Calculated properties

- amorphous In-Ga-Zn oxide (In:Ga:Zn = 1:3:6), Zn atom (bonded to 5 O; 3.74 Å from the defect) at an O vacancy holding two H (charge +2; as one H on metal and a hydroxyl; the missing O was bonded to 1 In, 1 Ga and 2 Zn; nearest metals Ga at 1.9 Å, Zn at 2.0 Å, Zn at 2.2 Å, In at 3.1 Å and Ga at 3.5 Å): LAK on r2SCAN geometries (remark: such values missed their lab check; a learned potential made the glass) nuclear quadrupole coupling constant C_Q of ⁶⁷Zn 19.4 MHz
- gaseous Sn(SiMe3)Cl3, name: trichloro(trimethylsilyl)tin: ωB97M-V//ωB97X-D3(BJ) RMS radius of the vertically ionized orbital 2.5 Å